DFT results

r2SCAN+rVV10 predicts that antipolar orthorhombic (Pbca) ZrO2 with Gd on 12.5% of the cation sites and F on 6.25% of the anion sites (stress-free, one quasi-random Zr28Gd4O60F4 cell) has a mean Bader charge on Gd atoms of 2.22 e, a mean Bader charge on Zr atoms of 2.69 e, a mean Bader charge on O atoms of -1.35 e and a mean Bader charge on F atoms of -0.82 e.

LC-ωPBE-D3(BJ)/SMD//B3LYP-D4 gives HCl attack on an Y(OH)F(H2O)-OY(OH)2(H2O) cluster representing Y2O3 with Y–O bond rupture in aqueous medium (route starting with metal binding of the new group, in 1 M pre-associated etchant with 3 extra explicit solvent waters) (remark: this method missed its lab check; the change with temperature is unreliable; the metal has fewer neighbors than in many solids, so may react far more easily than its film; the metal may hold too few waters; ωB97M-V's barriers on metals are below measured ones; forms with a further bridge, which can be much lower, were left out) a log10(k_Eyring/s⁻¹) per bond at 80 °C with 1 mol/L pre-associated etchant of 5.9.

PBEsol ΔSCF on HSE06 geometries gives an O atom (bonded to 1 H at 0.99 Å and 2 Al at 1.79 to 1.86 Å; bonded to the added H; 0.4 Å into the amorphous In3GaZn2O8 from the interface) at C on O's site with added H (charge +7; 0.6 Å into the amorphous In3GaZn2O8 from the interface) in a stack of a-Al2O3-coated a-In3GaZn2O8 (remark: atoms' shifts narrowly missed their lab check; one small model of the interface; includes a wider rearrangement of the stack; an unsure alignment; atoms move off their sites) a ΔBE (O 1s, same atom, with defect minus without) of 2.04 eV, an initial-state contribution to the O 1s core-level shift relative to the same atom without the defect of 1.06 eV and a core-hole screening contribution to the O 1s shift with respect to the same atom in the absence of the defect of 0.98 eV.

r2SCAN molecular dynamics predicts that one impact of a neutral 50 eV Ar atom on F-passivated 2×1 Si(100) surface with each dimer atom capped by a single F (normal incidence, aim point 0.1 Å from the highest-lying Si, line–atom distances 0.59 Å (F, 1.5 Å above top) and 0.10 Å (Si, at top), 0 K slab, depth = distance below the highest host atom, negative when above) (remark: one trajectory, not a mean) has a r(projectile–nearest atom) at t = 0.8 fs of 3.23 Å, a r(projectile–nearest atom) at t = 5 fs of 2.59 Å, a r(projectile–nearest atom) at t = 9.2 fs of 1.98 Å, a r(projectile–nearest atom) at t = 13.6 fs of 1.47 Å, a r(projectile–nearest atom) at t = 16.7 fs of 1.38 Å and a r(projectile–nearest atom) at t = 19.1 fs of 1.50 Å.

r2SCAN+rVV10 predicts that the reaction Si-CH3 + H2S → Si-SH + CH4 of one molecule with one Si-CH3 bond in porous organosilicate glass (SiCOH) with two methyl groups to three Si (modelled as Si27C18O45H54) (at one 1.84 Å bond picked as typical, with the attacked Si bonded to O at 1.62, O at 1.62, O at 1.64 and C at 1.84 Å, and the leaving C to H at 1.09, H at 1.09, H at 1.10 and Si at 1.84 Å at angles of 111°, 111° and 111° to the bond, before the molecule comes) (remark: the glass is a bond-switching model) has an atoms-in-molecules (AIM) charge on the Si undergoing attack of 3.15 e and a Bader charge of the leaving carbon of -0.76 e.

DFT-r2SCAN predicts that an In atom (bonded to 6 O; 2.94 Å from the defect) at interstitial H (charge -1; as H on metal; nearest metals In at 1.8 Å, Zn at 1.9 Å, In at 2.8 Å, Zn at 2.9 Å and In at 2.9 Å) in amorphous In-Zn oxide (In:Zn = 5:1) (remark: such values missed their lab check, which had only other elements; a learned potential made the glass; usually not the lowest form at this charge) has a ¹¹⁵In NQCC (C_Q) of 201 MHz and an EFG asymmetry parameter η of 0.42.

harmonic transition-state theory on rev-vdW-DF2 predicts that the reaction MoO2(acac)2* → MoO2(acac)* + acac* on Mo(110) precovered with 11.4 Si per nm² (1.75 nm² cell, acac: acetylacetonate) (remark: this method missed its lab check on clean surfaces' barriers; the barrier may be too high, as the path starts above the reactants' lowest state; DFT didn't follow the whole path; may be too fast, as any rise to the separated fragments isn't counted) has a base-10 logarithm of the forward reaction rate constant in s⁻¹ at 200 °C of 1.9, a base-10 logarithm of the forward reaction rate constant in s⁻¹ at 300 °C of 3.7, a base-10 logarithm of the forward reaction rate constant in s⁻¹ at 400 °C of 4.9 and a log10 of the reaction probability per gas-surface collision at 300 °C of 0.0.

DFT-r2SCAN predicts that interstitial B at the Si core of the 90° Shockley partial in silicon carbide [F-43m] (Burgers vector 1/6⟨112⟩, line along ⟨110⟩, glide plane (111), core structure: glide set, with the double-period reconstruction, one defect per 12.3 Å of line) has a distance between B and its closest neighboring atom at the core, charge +1 of 1.50 Å, a Loewdin partial charge of the boron atom at the dislocation core, for overall defect charge +1 of -0.37 e, a core-centre distance of the minimum-energy site, charge +1 of 0.4 Å and a Voronoi excess volume, before segregation, of its most favourable core site at charge +1 of 7.6 %.

r2SCAN+rVV10//rev-vdW-DF2 predicts that the reaction SiH4* → SiH3* + H* on Si-terminated CoSi2(111) precovered with 2.7 (Cp) per nm² (1.49 nm² cell) (remark: the same calculation in rev-vdW-DF2 missed its lab check on clean surfaces' barriers; the barrier may be too high, as the path starts above the reactants' lowest state; the layer rearranges into a higher form than its reference, and a lower one may exist; the search may have missed a lower arrangement of the layer; the saddle is mainly another motion than the bond's breaking) has an activation barrier relative to the adsorbed reactant of 0.91 eV, a reverse barrier height, Eb,rev, from products at infinite separation on the surface of 1.70 eV and an apparent activation energy relative to the gas-phase reactant of 0.67 eV.

BEEF-vdW + harmonic transition-state theory on rescaled rev-vdW-DF2 geometries and vibrations gives diffusion of subsurface P toward the stepped Ir(211) surface (1.4 phosphorus atoms per square nanometer, reaching the best surface site from the best buried site no deeper than 2.15 Å) (remark: not checked against measurements; a host atom moved far off its site; metastable, as a structure with a displaced host atom lies lower; the saddle leads to a state with a displaced host atom) a decimal logarithm of the rate constant k in reciprocal seconds at 200 °C of 12.0, a decimal logarithm of the rate constant k in reciprocal seconds at 300 °C of 12.2 and a decimal logarithm of the rate constant k in reciprocal seconds at 400 °C of 12.3.

ωB97M-V//r2SCAN+rVV10 predicts that the etch reaction LiF(s) + en(g) → LiF(en)(g) (en = ethylenediamine) of LiF bulk [Fm-3m] (remark: only r2SCAN+rVV10 has a lab check's verdict) has an energy change of the overall reaction per etched atom of 1.57 eV.

ωB97M-V//ωB97X-D3(BJ) predicts that gaseous Mo(CH3N(CH3)NH)I3 has a multiplicity of the electronic ground state of 3.